{"formula": "Ti2Fe2Rh2InAl", "sg": "P-4m2", "xc": "r2SCAN", "volume-normalized absorption cross section of a small nanosphere in water (400–700 nm) [μm²/μm³]": 11, "volume-normalized absorption cross section of a small nanosphere in water (700–1350 nm) [μm²/μm³]": 4.8}
{"formula": "Sc2Ir3Si (scandium iridium silicide)", "sg": "P63/mmc", "case": "193Ir Mössbauer spectrum", "xc": "r2SCAN", "Ir isomer shift relative to Ir metal [mm/s]": 0.70}
{"formula": "Ba2RhAu3Sn4 intermetallic", "sg": "P-4m2", "xc": "r2SCAN", "⟨V_Bader⟩(Ba) [Å³]": 26.7, "⟨V_Bader⟩(Rh) [Å³]": 23.9, "⟨V_Bader⟩(Au) [Å³]": 27.8, "⟨V_Bader⟩(Sn) [Å³]": 23.9}
{"formula": "LaRhPdSbAs", "sg": "P4/nmm", "xc": "r2SCAN", "N(EF) [per eV per atom]": 0.39}